{"formula": "Lu2Y2O3S3", "sg": "Pm", "xc": "DFT-PBEsol", "energy of mixing from Y4O3S3 and Lu4O3S3 in the Pm structure [meV/atom]": 3.534}